## La2LiO6V (No. 225)
PBE results
mean atomic volume: 11.4 Å³ per atom